Calculated properties

[r2SCAN+rVV10] La₃AlVSe₇ (space group #173): vibrational free energy (50 K) = 27 meV/atom, vibrational free energy (100 K) = 22 meV/atom, vibrational free energy (200 K) = 0.0 meV/atom, vibrational free energy (298 K) = -33 meV/atom, vibrational free energy (600 K) = -178 meV/atom, vibrational free energy (1000 K) = -431 meV/atom
[HSE] Tb2O2Te (space group I4/mmm), electrons: Seebeck coefficient at 900 K (doping 1e+18 per cm³) = -717 μV/K, Seebeck coefficient at 900 K (doping 1e+19 per cm³) = -519 μV/K, Seebeck coefficient at 900 K (doping 1e+20 per cm³) = -320 μV/K, Seebeck coefficient at 900 K (doping 1e+21 per cm³) = -121 μV/K
[r2SCAN+SOC] Ba₂LaTaO₆ (space group #12), electrons as charge carriers: highest power factor over relaxation time (with a coefficient of at least 100 microvolt per K, 300 K) = 14 ×10¹⁰ W/(m K² s)
[r²SCAN] ordered Hf₀.₈₇₅Zr₀.₁₂₅O₂ (space group #1) (remark: signs depend on the cell's orientation): piezoelectric stress coefficient (e21) = 1.39 C/m², piezoelectric stress coefficient (e22) = 0.59 C/m², piezoelectric stress coefficient (e23) = 1.32 C/m², piezoelectric stress coefficient (e24) = 0.00 C/m², piezoelectric stress coefficient (e25) = 0.02 C/m², piezoelectric stress coefficient (e26) = 0.08 C/m²
[r2SCAN+rVV10 and r2SCAN] Na(CH4ON2)Cl·H2O (space group C2): largest longitudinal e = 0.08 C/m², largest thickness coupling k2 = 0.5 %, largest clamped film e31f = 0.12 C/m², largest harvesting figure = 0.34 GPa
[HSE06+SOC] ZnMoO4 (space group C2/c), electrons: Seebeck coefficient at 600 K (doping 1e+18 per cm³) = -735 μV/K, Seebeck coefficient at 600 K (doping 1e+19 per cm³) = -537 μV/K, Seebeck coefficient at 600 K (doping 1e+20 per cm³) = -339 μV/K, Seebeck coefficient at 600 K (doping 1e+21 per cm³) = -150 μV/K
[r2SCAN and r2SCAN+rVV10] BaBAsS4 (space group Pnma): highest polar longitudinal frequency = 955 cm-1
[r2SCAN and r2SCAN+rVV10] W₃MoTe₈ (space group #187): electronic permittivity = 14.7, ionic permittivity = 0.79, refractive index = 3.83, birefringence = 1.345, reflectance below the gap = 0.344, electronic polarisability = 60.4 Å³ per formula unit
[r2SCAN+SOC] ScNbPt2Sn2 (space group Pmn21) (remark: The undoped crystal's own electrons and holes change the coefficient by 10 μV/K or more up to 10¹⁸ per cm³ at 600 K and up to 10¹⁹ at 900 K, and the second set's often at heavier doping and lower temperature too. Those values, of which some even have their sign reversed, hang on the gap, and on giving electrons and holes the same relaxation time. HSE06 gives these bands a gap of 0.88 eV): undoped Seebeck coefficient with scattering by density of states (300 K) = -238 μV/K, undoped Seebeck coefficient with scattering by density of states (600 K) = -30 μV/K, undoped Seebeck coefficient with scattering by density of states (900 K) = 17 μV/K
[r2SCAN+rVV10] PbBi₆Te₁₀ (space group #166): mean on site force constant (Pb) = 48 N/m, mean on site force constant (Bi) = 71 N/m, mean on site force constant (Te) = 67 N/m
[HSE06+SOC] Y₂MgF₈ (space group #12), p-type carriers (remark: The holes are so heavy that they may hop rather than move in bands, which the calculation assumes): highest power factor over relaxation time (300 K) = 15 ×10¹⁰ W/(m K² s), highest power factor over relaxation time (600 K) = 17 ×10¹⁰ W/(m K² s), highest power factor over relaxation time (900 K) = 18 ×10¹⁰ W/(m K² s)
[r²SCAN] SrAlO(BO₃) (space group #56): vibrational free energy (50 K) = 93 meV/atom, vibrational free energy (100 K) = 91 meV/atom, vibrational free energy (200 K) = 83 meV/atom, vibrational free energy (298 K) = 68 meV/atom, vibrational free energy (600 K) = -8 meV/atom, vibrational free energy (1000 K) = -160 meV/atom